Compound & Case & Functional & Remark & top of the occupied states relative to that of the polar orthorhombic Pca2_1 film, anion-aligned [eV] & Conduction band minimum relative to that of the polar Pca21 film (aligned at the anions) [eV] \\
\hline
monoclinic (P21/c) Hf0.5Zr0.5O2 with Sc on 6.25% of the cation sites and compensating vacancies on 1.56% of the O sites & clamped to the polar phase's (001) plane at -2% biaxial strain, in its own lowest orientation, one quasi-random Hf15Zr15Sc2O63 cell & HSE06 on r2SCAN+rVV10 geometries & not checked against measurements & -0.15 & 0.00 \\
antipolar orthorhombic (Pbca) HfO2 with Al on 6.25% of the cation sites and compensating vacancies on 1.56% of the O sites & clamped to the polar phase's (001) plane at +2% biaxial strain, in its own lowest orientation, one quasi-random Hf30Al2O63 cell & HSE06 on r2SCAN+rVV10 geometries & not checked against measurements & 0.04 & 0.14 \\
tetragonal (P42/nmc) HfO2 with Si on 6.25% of the cation sites & clamped to the polar phase's (111) plane at +1% biaxial strain, in its own lowest orientation, one quasi-random Hf30Si2O64 cell & HSE06 on r2SCAN+rVV10 geometries & not checked against measurements; the tetragonal cell is distorted, and is tetragonal only on average & -0.04 & 0.12 \\
tetragonal (P42/nmc) Hf0.5Zr0.5O2 & clamped to the polar phase's (111) plane at 0% biaxial strain, in its own lowest orientation, one quasi-random Hf16Zr16O64 cell & HSE06 on r2SCAN+rVV10 geometries & not checked against measurements & -0.18 & 0.04 \\